Calculated properties

[PET-MAD-S 1.6 (machine-learned potential)] In3PAsBi in Imm2: formation energy from the elements = -0.2 eV per atom
[SevenNet-l3i5 (machine-learned potential)] BBr₂MgO₃TlZn in #146: elastic constant C44 = 5.96 GPa, Poisson's ratio (Hill) = 0.337, polycrystalline longitudinal elastic wave velocity v_l = 3.506 km/s, transverse wave speed c_T in a polycrystalline solid = 1.739 km/s, θ_D^el = 201.3 K
[r²SCAN] rock-salt indium nitride in #225, uniaxially strained by +1% along [111]: strain energy E_s = 1.280 meV atom⁻¹, uniaxial stress (+ tensile, − compressive) = 3.256 GPa
[r²SCAN] CdPt₂Sc in #119: near-Fermi-level density of states (DOS, window half-width ≈ 0.2 eV) = 0.335 states/eV per atom, average Fermi velocity = 5.915 10⁵ m/s, directionally averaged bare plasma frequency = 4.644 eV, in-plane Drude plasma frequency = 4.798 eV, unscreened plasma frequency along c = 4.322 eV, product of resistivity and electron mean free path, averaged over directions = 15.59 10⁻¹⁶ Ω m²